Simulation summary

Formula	System	Functional	Remark	⁷¹Ga quadrupole coupling C_Q (eQV_zz/h) [MHz]
amorphous InGaZnO4 (cooled at 3 K/ps)	Ga atom (bonded to 5 O; 3.53 Å from the defect) at an O vacancy holding one H (charge -1; as H on metal; the missing O was bonded to 1 Ga and 3 Zn; nearest metals Zn at 2.0 Å, Ga at 2.0 Å, In at 2.1 Å, Zn at 2.8 Å and Ga at 2.9 Å)	LAK on r²SCAN geometries	such values missed their lab check; a learned potential made the glass; metals trap two of the electrons, and in HSE06 such forms are almost never as stable as charge +1	-20.0